Formula	Case	Functional	Remark	Impurity segregation energy with respect to the substitutional position in bulk Cu (negative = attractive) [eV]
Ta in the Σ5 (001) twist grain boundary of FCC Cu	most compressed Cu substitutional site, solute coverage 1/0.64 nm⁻²	DFT-r2SCAN	this method missed its lab check	-0.01